Calculated properties

Calculations on YSc2Ga3N6 (yttrium scandium gallium nitride) [P-3m1] with r2SCAN yield a mh* (harmonic average over directions) of 0.555 m₀.
With MN15-L, we obtain for ZnAl2Se3S [Cm] (remark: doubtful) a mh* (harmonic average over directions) of 0.704 m₀.
With vdW-DF2, we obtain for RbCs5Cl2Br4 [C2/m] (remark: doubtful) a mh* (harmonic average over directions) of 1.791 m₀.
With LDA, we obtain for SbSO3F [P21/m] (remark: doubtful) a mh* (harmonic average over directions) of 2.032 m₀.